DFT results

Compound; Space group; Theory; Result
CeCuSi; P63/mmc, no. 194; r2SCAN; "Im ε_inter at ħω = 3 eV 8.3; Im ε_inter at ħω = 5 eV 11"
TlCoTiS3; P21/m; r²SCAN shifted to the HSE06 gap; "long-wavelength index of refraction 3.33; ε_∞ 11.1; optical constant n at 589 nm 3.82; Δn(λ → ∞) 0.675; birefringence value (Δn) at λ = 589 nm 1.100; direct optical absorption onset E_onset at 1 μm⁻¹ 1.16 eV"